formula & space group & case & theory & remark & result \\
\hline
a shorted capacitor of wurtzite AlN (0001) between Ti-ended TiN(111) electrodes & - & 8 cation planes thick, rock-salt TiN strained to fit the film, abrupt single-domain model, with 2/3 N added for each outermost cation at its top interface, polarized away from the top interface & RPBE on r2SCAN+rVV10 geometries & not checked against measurements; an electrode reconstructed & E$_{z}$ in the film (+z along the out-of-plane polarization) -3.2 MV/cm \\
clean 2×1-reconstructed Si$_{0.75}$Ge$_{0.25}$(001) surface & - & band of the Si-H stretch of SiH bonded to Ge and two Si (one mode per cell) at the reacting site after the step GeH4(g) → GeH3* + H* (at the two atoms of one dimer (bare Si and bare Si)), 2.4 nm² cell & PBEsol & not checked against measurements; the product may have lower forms & infrared band strength per cell for out-of-plane polarisation 15 km/mol \\
Al(CH$_{3}$CH(CH$_{2}$)CH$_{3}$)2I(a) → Al(CH$_{3}$CH(CH$_{2}$)CH$_{3}$)2(a) + I(a) on Al/Cu-terminated η2-CuAl(001) in the b < c < a setting & - & - & rev-vdW-DF2 & this method puts whole depositions too far uphill & reaction energy relative to isolated adsorbed species, without coadsorbate interactions -0.01 eV \\
cubic aluminum (Al) & Fm-3m & vacancy-assisted Ag migration, on Al's site, paired with a vacancy of Al & optB86b-vdW on r2SCAN geometries & not checked against measurements & migration barrier in all three dimensions 0.53 eV; E$_{saddle}$,max (solute hops) − E$_{min}$ (solute–vacancy pair) 0.45 eV; E$_{b}$(solute–vacancy), with E$_{b}$ > 0 for attraction 0.01 eV \\
(100) surface of Si$_{0.5}$Ge$_{0.5}$ in the 2×1 reconstruction with one H at each end of every dimer & - & etch step (*Ge)2(*SiH)Ge• + IF5(g) → (*Ge)2(*SiH)GeF + IF4(g) (the dangling bond taking F from IF5), 1.22 nm² cell & HSE06-D3(BJ)//r2SCAN+rVV10 & not checked against measurements; one random arrangement of the alloy & initial-state adsorption energy E$_{ad}$ (negative for binding) -0.39 eV \\
monoclinic zirconia & P2$_{1}$/c & As$_{O}$ defect, on the O site with 3 Zr neighbours at a mean 2.09 Å, net spin 1 μB at charge 0 and 0 μB at charge -1 & DD-r2SCAN & it has rearranged away from the named sites; one charge is never the lowest (negative U); such values missed their lab check & vertical optical emission energy, conduction band to defect, charge 0 before capture 1.32 eV; E$_{abs}$ for electron photoemission to the conduction band from q = -1 (vertical) 3.14 eV \\
layered hexagonal (held flat) AlN with As on 4.17% of the anion sites & - & stress-free, Al48N46As2 cell & HSE06 on r2SCAN+rVV10 geometries & not checked against measurements & total energy relative to the wurtzite structure 288.0 meV per formula unit \\
Ru(0001), with a quarter layer of O in hcp hollows (2×2) & - & C atom (bonded to 3 H and C; one of 8 alike) of intact adsorbed Hf(NEt2)4, coverage 0.57 per nm² & r2SCAN ΔSCF on r2SCAN+rVV10 geometries & not checked against measurements; the hole is probably overscreened in this small cell; a charge-transfer final state, so the main line may lie higher & core-level C 1s binding-energy shift (relative to C bonded to 3 H and C in gaseous Hf(NEt2)4, after adding the adsorbate-free surface's work function) 0.14 eV; final-state (screening) part of the C 1s shift (relative to C bonded to 3 H and C in gaseous Hf(NEt2)4, after adding the adsorbate-free surface's work function) -1.05 eV \\
wurtzite gallium nitride & - & nearest-neighbor P$_{N}$–Ca$_{Ga}$ pair, net spin 1 μB at charge +2 and 0 μB at charge +1, in a metastable form at charge +1 & DD-r2SCAN & it has rearranged away from the named sites; one charge is never the lowest (negative U); such values missed their lab check & vertical optical emission energy, conduction band to defect, charge +2 before capture 1.91 eV; E$_{abs}$ for electron photoemission to the conduction band from q = +1 (vertical) 3.42 eV; vertical photoluminescence energy for hole capture at charge +1 0.27 eV; vertical photoionisation energy for hole release from charge state +2 1.78 eV \\
β-silicon nitride & P6$_{3}$/m & nearest-neighbor O$_{i}$–P$_{Si}$ pair, net spin 1 μB at charge -2 and 0 μB at charge -3, in a metastable form at charge -2 & HSE06 & it has rearranged away from the named sites; one charge is never the lowest (negative U); such values missed their lab check & lattice relaxation energy in charge state -2, starting from the relaxed structure of charge state -3 1.12 eV; dimensionless Huang–Rhys coupling constant S for the defect relaxing in charge state -2 from its charge -3 geometry 19; effective vibrational quantum ħΩ at charge -2 along the generalized coordinate Q between charge states -2 and -3 51 meV; lattice relaxation energy in charge state -3, starting from the relaxed structure of charge state -2 1.38 eV; dimensionless Huang–Rhys coupling constant S for the defect relaxing in charge state -3 from its charge -2 geometry 23; effective vibrational quantum ħΩ at charge -3 along the generalized coordinate Q between charge states -2 and -3 56 meV \\
SrTiO$_{3}$ in the perovskite structure with 1 Ba and 1 Hf substituting for Sr and Ti, respectively, per 8 f.u. & - & one quasi-random cell, stress-free, space group R3 & LDA & not checked against measurements & computed band gap 2.2 eV \\
diamond (carbon) & - & Ni$_{C}$ defect, charge +2, atom: C with 3 C at 1.50 Å and 1 Ni at 1.77 Å, 1.8 Å from the defect & r2SCAN ΔSCF & such values missed their lab check; one k-point can split like atoms by about 0.3 eV; less sure, as charge may have moved towards the hole & C 1s core-level shift relative to the perfect crystal 1.21 eV; final-state term of the C 1s CLS (referenced to the defect-free bulk) -0.67 eV \\
gaseous FeOF & - & name: fluorooxoiron & G0W0@ωB97X-D3(BJ)//ωB97X-D3(BJ) & not checked against measurements; a ground state's spin is unsure & negative of the energy of occupied level 1 relative to vacuum, counted from the highest, degenerate levels grouped 11.6 eV; negative of the energy of occupied level 2 relative to vacuum, counted from the highest, degenerate levels grouped 11.7 eV; negative of the energy of occupied level 3 relative to vacuum, counted from the highest, degenerate levels grouped 12.3 eV; negative of the energy of occupied level 4 relative to vacuum, counted from the highest, degenerate levels grouped 13.8 eV; negative of the energy of occupied level 5 relative to vacuum, counted from the highest, degenerate levels grouped 14.1 eV; negative of the energy of occupied level 6 relative to vacuum, counted from the highest, degenerate levels grouped 15.3 eV \\
cubic S$_{3}$SeZn$_{4}$ & P-43m & Bi$_{Se}$ defect, an ordered alloy, in the growth that favours it most, with chemical potentials relative to the elements of 0 eV for Bi and -1.7 eV for Se & r2SCAN with HSE06 band edges & an unsure finite-size correction; not checked against measurements & E$_{f}$(q = +5, E$_{F}$ = E$_{VBM}$) 0.56 eV; E$_{f}$(q = +4, E$_{F}$ = E$_{VBM}$) 0.71 eV \\
amorphous InGaZnO4 (cooled at 3 K/ps) & - & O atom (of a hydroxyl; neighbours Ga at 1.88 Å (which has 4 O), Zn at 2.09 Å (4 O), Zn at 2.39 Å (4 O); H at 0.974 Å; 0.97 Å from the defect) at interstitial H (charge +1; as a hydroxyl; nearest metals Zn at 2.6 Å, Ga at 2.6 Å, Zn at 2.7 Å, In at 2.8 Å and In at 3.2 Å), 1 eV broadening, energy scale calibrated to ZnO's measured peak & LAK with a full core hole on r2SCAN geometries & not checked against measurements; a learned potential made the glass; includes a lasting rearrangement of the glass & maximum cross-section σ$_{max}$ of the 1st of 2 O K-edge absorption peaks 1.32 Mb; peak absorption cross section at the oxygen K edge (2nd peak out of 2) 0.82 Mb \\
reaction Ni(CH2CHCH2)(Cp)* → Ni(CH2CHCH)(Cp)* + H* on Si-terminated NiSi2(111) precovered with 5.2 I per nm² & - & 1.15 nm² cell & optB88-vdW//rev-vdW-DF2 & the same calculation in rev-vdW-DF2 missed its lab check on clean surfaces' barriers; the barrier may be too high, as the path starts above the reactants' lowest state; the barrier may be too low, as DFT didn't follow the whole path; it binds differently on the clean surface & transition-state energy relative to that on the clean surface, both referenced to the gas phase 0.23 eV \\
bare 4H-SiC(11-20) & - & Cl atom (in Cl3Si; bonded to Si; one of 2 alike) of reacted SiCl4 (split into Cl3Si (on C and Si) and Cl (on Si)), coverage 0.93 per nm² & HSE06 ΔSCF on r2SCAN+rVV10 geometries & its lab check passed, but had no case like this; other products may be lower & Cl 2p3/2 binding energy (referenced to the vacuum level of the adsorbate-free surface, calibrated to one measured line) 205.65 eV \\
rearranged fluorinated hex-La$_{2}$O$_{3}$(0001) carrying F and 5.0 adsorbed HF per nm² & - & 1.20 nm² cell & r2SCAN+rVV10 & a rebuilt layer, which a real surface needn't reach & ⟨q$_{Bader}$⟩, added F, CN_La = 2 -0.82 e; average F-La distance for added F with 2 bonded La neighbors 2.424 Å \\
W(110)-(2×1) with 0.5 ML of O in threefold hollow sites & - & surface W atom (bonded to 2 O and 10 W, and to O and Ru of the adsorbate; 1.0 Å below the adsorbate-free surface's top heavy atom; W-O 2.07 to 2.08 Å, W-W 2.66 to 3.57 Å, W-adsorbate O 2.15 Å, W-adsorbate Ru 2.54 Å) beside reacted RuO4 (split into O2Ru (on W) and 2 × O (on W)), coverage 0.88 per nm² & RPBE ΔSCF on r2SCAN+rVV10 geometries & its lab check passed, but had no case like this; other products may be lower & W 4f7/2 binding energy (referenced to the Fermi level, calibrated to one measured line) 31.75 eV; ΔE$_{B}$(W 4f7/2) relative to the substrate line 0.35 eV \\
hydroxylated wurtzite ZnO(0001), with 5.6 bridging OH per nm² & - & recoil ejection of Zn from the surface, kick along the outward normal to the Zn atom, which has 4 Zn-O bonds to the surface and lies 2.37 Å below the highest atom, 1.08 nm² cell at 0 K & r2SCAN molecular dynamics & not checked against measurements; may be off, as the trajectory didn't conserve energy well; it passes close to another atom & threshold recoil energy for ejection of Zn as Zn(OH) 12.0 eV \\
substitutional indium (In_Hf) near the interface in an amorphous HfO$_{2}$-on-In$_{3}$GaZn$_{2}$O$_{8}$ stack, both layers amorphous & - & 2.1 Å into the amorphous HfO2 from interface 1, at a site bonded to 8 O & HSE06 & one site in one model; involves a charge at which the stack's own anions bond to each other; this method missed its lab check & disproportionation energy U_eff for 2 D^q → D^(q+1) + D^(q−1), q = 0 -0.54 eV \\
baddeleyite-type hafnium oxide & - & nearest-neighbor S$_{O}$–C$_{O}$ pair, in its lowest form at each charge & r²SCAN & its two charges lie on unlike sites or axes; not checked against measurements & E(+/0) - E$_{VBM}$ 2.39 eV; d(E$_{T}$ − E$_{V}$)/dp, +1/0 level 6 meV/GPa; pressure coefficient of E$_{C}$ − ε(+1/0) 0 meV/GPa \\
amorphous mixed oxide of indium, gallium and zinc in the atomic proportions 1:4:1 & - & O atom (neighbours Ga at 1.81 Å (which has 4 O), Ga at 1.88 Å (5 O), Zn at 2.07 Å (5 O)), defect-free, quenched sample 5, 1 eV broadening, energy scale calibrated to ZnO's measured peak & r2SCAN with half a core hole & not checked against measurements; a learned potential made the glass & maximum cross-section σ$_{max}$ of the 1st of 4 O K-edge absorption peaks 0.90 Mb; peak absorption cross section at the oxygen K edge (2nd peak out of 4) 1.21 Mb; O K-edge XAS peak height (absolute cross section, 3rd of 4 peaks) 0.83 Mb; cross section at the 4th of 4 maxima in the O K-edge XANES 0.49 Mb \\
amorphous mixed oxide of indium, gallium and zinc in the atomic proportions 10:1:1 & - & O atom (of a hydroxyl; neighbours In at 2.15 Å (which has 5 O), In at 2.16 Å (5 O), In at 2.33 Å (6 O); H at 0.968 Å; 0.97 Å from the defect) at interstitial H (charge +1; as a hydroxyl; nearest metals In at 2.7 Å, In at 2.7 Å, In at 2.9 Å, Zn at 3.1 Å and In at 3.1 Å), 1 eV broadening, energy scale calibrated to ZnO's measured peak & r2SCAN with a full core hole & such values missed their lab check; a learned potential made the glass & X-ray absorption onset E$_{onset}$ at the O K edge (0.25 Mb criterion) 533.72 eV; E$_{centroid}$ (O K-edge XAS, 528–548 eV) 539.42 eV; energy of the 1st of 3 peaks in the oxygen K-edge X-ray absorption spectrum 535.5 eV; O K-edge absorption peak energy (2nd of 3 peaks) 538.7 eV; position of the 3rd of 3 oxygen K-edge X-ray absorption peaks 541.2 eV \\
a-InGaO (In:Ga = 1:5) & - & O atom (bonded to 3 Ga; 3.05 Å from the defect) at an O vacancy holding one H (charge +1; as H on metal; the missing O was bonded to 4 Ga; nearest metals Ga at 1.9 Å, Ga at 2.2 Å, Ga at 2.3 Å, Ga at 2.5 Å and Ga at 3.3 Å) & r²SCAN & such values missed their lab check; a learned potential made the glass; the sign means little, as η is near 1 & ¹⁷O quadrupole coupling constant (C_Q) -5.04 MHz; asymmetry parameter η of the electric field gradient tensor 0.91 \\
F-terminated Ge(111) & - & reaction H(g) + F* → HF(g) (abstraction by a radical) at a surface Ge atom, 1.25 nm² cell & r2SCAN+rVV10 & not checked against measurements & pre-reaction adsorption energy, negative when bound -0.02 eV; reaction energy from separated reactants to adsorbed products, before desorption -1.78 eV; energy required to desorb the gaseous product 0.45 eV \\
a-GaZnO (Ga:Zn = 1:2) & - & O atom (bonded to 3 Zn; 3.05 Å from the defect) at an O vacancy holding two H (charge +2; as one H on metal and a hydroxyl; the missing O was bonded to 1 Ga and 3 Zn; nearest metals Zn at 1.7 Å, Zn at 2.0 Å, Zn at 2.9 Å, Ga at 3.0 Å and Zn at 3.1 Å) & LAK on r2SCAN geometries & such values missed their lab check; a learned potential made the glass; includes a lasting rearrangement of the glass; the sign means little, as η is near 1 & ¹⁷O quadrupole coupling constant (C_Q) -3.80 MHz \\
the aqueous cleavage of the Ge-O bond of Ge(SiH3)3-OH (a cluster model of SiGe) by HF with H3O⁺ & - & 3 further explicit waters, etchant at 1 mol/L, its parts already together, associative path & LC-ωPBE-D3(BJ)/SMD//B3LYP-D4 & this method missed its lab check; in ωB97M-V/SMD it lies below a neighboring minimum, so is no barrier from that side & ΔG(separated reactants → TS2) at 25 °C (H transfer) 9.7 kJ/mol \\
the reaction Rh(hfac)(CO)2* → Rh(CF3C(O)CC(CF3)O)(CO)2* + H* on Rh(211) precovered with 1.1 hfac per nm² & - & 1.78 nm² cell, hfac: hexafluoroacetylacetonate & rev-vdW-DF2 & a lower path, on which other bonds change too, may exist & r(C···H) of the scissile bond in the transition structure 1.52 Å; ν$_{imag}$ of the transition state (magnitude, slab frozen) 808 cm⁻¹; net charge on the adsorbate at the saddle point (Bader partitioning) -0.81 e; ZPE correction to the forward barrier -0.17 eV \\
tetragonal niobium trialuminide (NbAl$_{3}$) & I4/mmm & Ti$_{Al}$ defect, the lowest of the inequivalent sites, rich limits set by the pure elements or spontaneous vacancies, ignoring other compounds & optB86b-vdW on r2SCAN geometries & not checked against measurements & defect formation energy of dissolved Ti, Nb-rich chemical potentials, bulk Ti reference -0.06 eV; defect formation energy of dissolved Ti, Al-rich chemical potentials, bulk Ti reference 0.50 eV \\
clean (100) surface of ZrN & - & etch step *NH2 + *NH → *N + NH3(g) (NH3 forming from NH2 and a neighbouring NH; once the site has reacted with 3 HF), 1.36 nm² cell & r2SCAN+rVV10 & not checked against measurements; a higher saddle may lie on the way; its electronic state is in doubt; the initial surface may have a lower form; the saddle covers only a later part of the step & E$_{act}$ 0.64 eV \\
CdTe (F-43m) with Al replacing 6.25% of the Cd atoms (9.0×10²⁰ cm⁻³) & - & periodic array of neutral dopants, at the undoped r2SCAN+rVV10 lattice, no spin-orbit coupling & HSE06 on r2SCAN geometries & not checked against measurements & free electrons per dopant 1; computed band gap E$_{g}$ of the undoped host 1.541 eV \\